1. Zr3S4 (Cmmm): r2SCAN wavelength (dip in reflectance) 440 nm, reflectance (dip in reflectance) 12 %
2. CaIrBi<sub>2</sub> (P4/nmm, tetragonal): r2SCAN+rVV10 wavelength (dip in reflectance) 430 nm, reflectance (dip in reflectance) 41 %
3. Sc<sub>5</sub>Pt<sub>2</sub>Sb (I4/mcm, tetragonal): r2SCAN wavelength (dip in reflectance) 510 nm, reflectance (dip in reflectance) 35 %
4. LaRhPdSn2 (P21/m): r2SCAN wavelength (dip in reflectance) 410 nm, reflectance (dip in reflectance) 34 %
5. BaSrPtGa (R3m, rhombohedral): r2SCAN+rVV10 wavelength (dip in reflectance) 390 nm, reflectance (dip in reflectance) 25 %
6. Sc3C2F (Immm): r2SCAN wavelength (dip in reflectance) 400 nm, reflectance (dip in reflectance) 28 %
7. Y3ZnC (Pm-3m): r2SCAN wavelength (dip in reflectance) 700 nm, reflectance (dip in reflectance) 36 %
8. Ru<sub>3</sub>Al<sub>2</sub>B<sub>2</sub> (Cmmm, orthorhombic): r2SCAN wavelength (dip in reflectance) 410 nm, reflectance (dip in reflectance) 38 %